First-principles data

| Compound | Space group | Case | Functional | Result |
|---|---|---|---|---|
| PbYCuS3 | Pnma | - | r2SCAN+rVV10 | E_f -1.3 eV atom⁻¹ |
| CaCu5-type SrCu5 | P6/mmm | (11-20) surface | r²SCAN | E_vac − E_F 3.6 eV |